Computed values

At the r2SCAN+rVV10 level, one Ru ad-atom on Ru(0001) covered by 1.0 ML of pseudomorphic Mo (remark: not checked against measurements; the added element's arrangement is assumed) shows a minimum activation energy for surface diffusion by hopping of 0.426 eV. At the RPBE level, a single Cu adatom on the Co_0.75Mg_0.25 top layer of Co(0001) (remark: not checked against measurements; the added element's arrangement is assumed) shows a minimum activation energy for surface diffusion by hopping of 0.549 eV. At the RPBE level, an individual Mo atom on the (211) surface of W (remark: the same calculation in r2SCAN+rVV10 missed its lab check on barriers) shows a minimum activation energy for surface diffusion by hopping of 0.736 eV, an activation energy for surface diffusion by hopping, second-lowest-barrier direction of 2.555 eV and a surface exchange barrier of 1.814 eV. At the r2SCAN+rVV10 level, a single Mo adatom on the Cu_0.75Ru_0.25 top layer of Cu(111) (remark: not checked against measurements; the adatom is metastable, as it's lower once it enters or rearranges the surface; it may sink or react before it hops; the slab's magnetism may be an artefact; the added element's arrangement is assumed) shows a minimum activation energy for surface diffusion by hopping of 0.868 eV and a surface exchange barrier of 1.182 eV. At the r2SCAN+rVV10 level, a single Mo adatom on Mo(110) with Ti in a quarter of its top layer (remark: not checked against measurements; the added element's arrangement is assumed) shows a minimum activation energy for surface diffusion by hopping of 1.142 eV.